Calculated properties

r2SCAN+U run on K2FeO3 [C2/c] finished: bulk modulus B = 57 GPa
r2SCAN+rVV10 run on Na2(H2O2)(PF6)2 [P-1] finished: bulk modulus B = 19 GPa
r2SCAN+rVV10 run on monoclinic RbLi2ErBr4Cl2 [C2] finished: bulk modulus B = 16 GPa
r2SCAN+rVV10 run on Cs2CdSn [P42/m] finished: bulk modulus B = 12 GPa